{"compound": "CdTe", "space_group": "Pbca, #61", "system": "(010)-oriented surface, 18.4-Å-thick slab", "measured": "bulk CdTe (F-43m): band gap 1.47 eV (300 K)", "method": "rVV10", "calculated minimum vertical band gap [eV]": 1.040}